{"formula": "MoBr4 + SiH2Cl2 → MoHBr3 + SiHBrCl2 (gas-phase ligand exchange)", "xc": "ωB97X-D3(BJ)", "transition-state entropy at 298 K and 1 bar (relative to the separated reactants, triplet path) [J/(mol K)]": -167.3, "zero-point contribution to the transition-state enthalpy (relative to the separated reactants, triplet path) [kJ/mol]": 3.1}